## molybdenum in Im-3m, (100) cleavage through a layer of substitutional V on Mo sites, 2.52 V per nm² or 1 per 4 primitive cells of the plane, neutral cell, cut between atomic planes 1.58 Å apart, with V on the relaxed surface after cleaving
r2SCAN results
remark: r2SCAN probably overstates the clean faces' magnetism
q_Bader(V): 0.54 e
closest V-Mo contact: 2.651 Å
vertical position of V with respect to the outermost host atom (positive outward): 0.05 Å
V magnetic moment: 1.97 Bohr magnetons

## Ta5N6 in P63/mcm, interstitial vanadium diffusion
r2SCAN results
Bader charge on V at the saddle point: 1.41 e
μ(V) at the transition state: 1.77 Bohr magnetons
transition-state relaxation volume: 12.0 Å3
shortest V–N separation in the transition-state geometry: 1.86 Å

## Re in P63/mmc, V on Re's site at the I2 stacking fault on (0001)
r2SCAN results
Q_Bader(V), site nearest the fault plane: 1.07 e
distance between vanadium and its closest atom, for V on the site nearest the fault plane: 2.716 Å
Bader charge of V far from the fault: 1.09 e
V nearest-neighbour distance far from the fault plane: 2.732 Å
relaxation volume at a bulk-like site far from the fault plane: -0.8 Å3

## moly disilicide in I4/mmm, vacancy-mediated vanadium diffusion, on Mo's site, paired with a vacancy of Mo
r2SCAN results
Bader charge on V at the saddle point: 0.84 e
μ(V) at the transition state: 0.01 Bohr magnetons
transition-state relaxation volume: 5.1 Å3
shortest V–Si separation in the transition-state geometry: 2.43 Å

## substitutional vanadium on an titanium site in a-Ti42Si8N50, mean over sites
r2SCAN results
remark: a learned potential made the glass
QTAIM charge of V: 1.46 e
Bader volume of V: 9.7 Å3
atomic magnetic moment of V: 1.40 Bohr magnetons
d_NN of V: 1.97 Å

## titanium monosilicide in Pnma, vanadium on the Ti site
r2SCAN results
q_Bader(V): 0.90 e
V magnetic moment: 0 Bohr magnetons
V_rel: -3.7 Å3
closest V-Si contact: 2.52 Å
closest V-Ti contact: 3.19 Å